Within DFT-PBEsol, a neutral vacant aluminum site (Va_Al) in tetragonal Pd₂MnAl (I4/mmm) (Al-rich) is found to have an E_form of 2.74 eV.
Within r²SCAN+rVV10, a neutral vacant selenium site (Va_Se) in monoclinic InSbSe (C2/m) (Se-rich) is found to have an E_form of 1.95 eV.
A neutral vacant oxygen site (Va_O) in monoclinic Sr₃In₂(AsO₄)₄ (P2₁/c) (O-rich) was studied in hybrid DFT (HSE06), where its E_form equals 2.34 eV.
A neutral vacant iron site (Va_Fe) in monoclinic K₂FeF₅ (C2/m) (Fe-rich) was studied in r²SCAN+U, where its E_form equals 11.79 eV.